Simulation summary

Zr2GeO6 (P-1) | r2SCAN | formation energy -3.1 eV per atom
SrTi₃Ag₅ (Pmma) | r2SCAN | formation energy -0.1 eV per atom
Y₂PtP₂S (Pm) | r2SCAN+rVV10 | formation energy -1.6 eV per atom
Zn₃O (Pc) | r2SCAN | formation energy -0.8 eV per atom